First-principles data

CuGaHg₂Te₄ (#82), Cu-site Mg (MgCu), 1-in-5 replacement / r2SCAN+D3(BJ)+SOC (remark: doubtful: it includes the strain energy of another functional's geometry) / ΔE_sub -1.0 eV
C₃Hf₂Zr (#139), (1 1 0) face, film thickness 4.6 Å / HSE06 hybrid DFT (remark: doubtful: it includes the strain energy of another functional's geometry) / surface energy γ 1.9 J/m2
In₈Zn, slab model of the (100) surface, film thickness ~10 Å, {110}-oriented with respect to the parent cubic axes / mTASK / workfunction 3.6 eV
Ni₇Ru (#187) / r2SCAN meta-GGA / heat of formation 0.1 eV/atom
GeSeTe (#11), 2D slab, 2L / rVV10 / cleaving energy 0.5 J/m2
Cl₂O₂Pb₂Sr (#12), 2D slab, 1-layer slab / HSE06 hybrid DFT (remark: doubtful) / reciprocal of the direction-averaged inverse hole effective mass 6.739 m_0
wurtzite InN, neutral missing In atom (VIn), 36-site supercell / GGA-PBEsol / total spin moment per cell 2.968 μB / largest local magnetic moment (spin contribution) 0.431 μB
ZrTiSi2O8 (I-4m2) / HSEsol / calculated band gap Eg 4.2 eV
SrPtGe (P213) / HSE06 hybrid DFT / density of states N(E) averaged over approximately EF ± 0.4 eV 0.198 states/eV per atom
AgAuIn (#129), (1 0 0) face, film thickness 8.9 Å / HSE06 hybrid DFT / calculated band gap Eg 0.0 eV
Ba₄GeSiTe₈ (#6) / rVV10 (remark: doubtful: it includes the strain energy of another functional's geometry) / heat of formation -1.0 eV/atom
O₈Si₃Sn (#156) / HSE06 hybrid DFT (remark: doubtful: two programs disagree under PBEsol) / excess enthalpy over a mechanical mixture of P63/mmc SiO₂ and P63/mmc SnO₂ 60.43 meV atom⁻¹
As₂La (#14) / HSE06 hybrid DFT / calculated band gap Eg 0.4 eV
barite (BaO₄S), (0 0 1) face, film thickness 3.6 Å / OFR2 / electron affinity χ 1.6 eV
CuK₄RbSb₂ (#166) / DD-RSH-CAM / calculated widest gap in the density of states around EF 1.792 eV / calculated highest occupied to lowest unoccupied eigenvalue gap 1.792 eV
NaCuZrTe3 (Pnma), (001) surface, 5.4 Å film / HSE06 hybrid DFT / calculated direct band gap 1.238 eV
AlGa₃N₆Sc₂ (#12), (1 0 0) face, film thickness 4.5 Å / HSE06 hybrid DFT / calculated direct band gap 0.960 eV
karrooite (MgO₅Ti₂), Ti-site Cu (CuTi), doped with 8.33% copper / PBE0 / calculated highest occupied to lowest unoccupied eigenvalue gap 2.384 eV / total spin moment per cell 1 μB / largest local magnetic moment (spin contribution) 0.732 μB
CoNi₂Pt (#119) / r2SCAN meta-GGA / degree of spin polarisation around EF -70.30 % / largest local magnetic moment (spin contribution) 2.051 μB
Co₇Ge₂Si₂ (#156), neutral missing Co atom (VCo) (site 2 of 7), vs. pure elements, 33 atoms/cell / GGA-PBEsol / formation energy E_f 0.9 eV
Ga₂LaRu₂ (#139), Ru-site Au (AuRu), 1-in-10 replacement / r2SCAN meta-GGA / cell length a 4.440 angstrom / unit cell dimension c 9.621 angstrom / mean dopant–neighbour distance over the 4 closest atoms 2.577 angstrom / ΔV/V (per-atom volumes) 0.723 %
In₂MnSe₆Zr₂ (#12), (0 1 0) face, film thickness 11.3 Å / r2SCAN meta-GGA / valence band maximum below the vacuum level 5.3 eV
DyGa₃InTi₂ (#42) / PET-OMat-S (machine-learned potential) / compression modulus 86 GPa
AsBa₃ (#166) / GGA-PBEsol / heat of formation -0.6 eV/atom
MoSiV, slab model of the (101̄0) surface, film thickness ~12 Å, plane indexed on the ordered lattice / r2SCAN meta-GGA / workfunction 4.6 eV
Ba₂Ga₂Pd (#12), (0 0 1) face, film thickness 10.6 Å / DFT-LDA / density of states N(E) averaged over approximately EF ± 0.2 eV 0.747 states/eV per atom
WMo5Co7 (R3m), Hf substituting for W, 1 in 4 / r2SCAN meta-GGA / density of states N(E) averaged over approximately EF ± 0.4 eV 1.062 states/eV per atom / degree of spin polarisation around EF -21.17 % / total spin moment per cell 45.92 μB / largest local magnetic moment (spin contribution) 1.859 μB
Al₂Se₃ (#109), neutral missing Al atom (VAl), 30-site supercell / DFT-LDA (remark: doubtful) / total spin moment per cell 0.319 μB / largest local magnetic moment (spin contribution) 0.087 μB
DyCuAl (P-62m) / HSE06 hybrid DFT / net magnetic moment μ 1.8 Bohr magnetons per atom; vs experimental value: saturation moment per atom 2.89 μB (Fe2P type, printed per rare-earth atom)
Ga₃Nb₅, slab model of the (101) surface, around 11 Å in thickness / HISS / density of states N(E) averaged over approximately EF ± 0.2 eV 0.589 states/eV per atom
HgSe₂Sn (#160), 2D slab, 2L / MS2 (remark: doubtful) / workfunction 4.3 eV
In₅IrZr (#123) / r2SCAN+SOC / density of states N(E) averaged over approximately EF ± 0.4 eV 0.403 states/eV per atom